Simulation summary

| compound | space group | system | functional | remark | result | observed |
|---|---|---|---|---|---|---|
| Mg2Be4Se3Te3 | P3m1 | - | PBEsol | - | mean electron effective mass 0.37 electron masses | - |
| indium tungsten oxide In6WO12 | R-3, rhombohedral | +2.4% biaxial strain in the (10-10) plane | r2SCAN | - | calculated smallest direct gap 2.543 eV | - |
| Cs2ReF6 | P-3m1 | - | HSE06 | - | calculated band gap 4.2 eV | - |
| Pt3S2Se2Te2 | P3m1, trigonal | +1.5% uniaxial strain along [11-20] | LDA | - | density of states within about 0.2 eV of the Fermi level 0.277 states/eV per atom | - |
| Sc2PSe | Pmmn, orthorhombic | - | optB86b-vdW | - | volume 19 Å³ per atom | - |
| HfWAg | P4/nmm | - | PET-OMAD-S (machine-learned potential) | without LO-TO splitting | highest zone-center phonon frequency 208 cm⁻¹ | - |
| Sr-Au-Ga compound Sr2AuGa | Amm2, orthorhombic | - | HSE06 | - | bulk modulus 31 GPa | - |
| BaF2 (barium fluoride) | P63/mmc, hexagonal | at 16 GPa | EV93 | - | onset of strong absorption (10 per μm) 7.757 eV; reflectance at 589 nm 6.910 %; refractive index at 589 nm 1.713; extinction coefficient at 589 nm 0.000; refractive index at 193 nm 1.905; extinction coefficient at 193 nm 0.000 | BaF2 (Fm-3m) at ambient pressure: refractive index 1.5 (emission peak 310 nm) |
| tungsten chromium boride W3CrB4 | Imm2, orthorhombic | +1.5% uniaxial strain along [100] | r2SCAN | - | calculated band gap 0.0 eV | - |
| Ga5InP4Sb2 | P3m1 | - | optB88-vdW | - | formation energy -0.2 eV per atom | - |
| Sr2GeO4 (strontium orthogermanate) | Fddd, orthorhombic | +1.6% uniaxial strain along [100] | r2SCAN | - | longest distance from O to its first shell of neighbours 1.774 Å; mean transverse strain -0.422 % | - |
| Mg2As2O7 (magnesium pyroarsenate) | P-1, triclinic | - | r2SCAN | - | formation energy -2.1 eV per atom | - |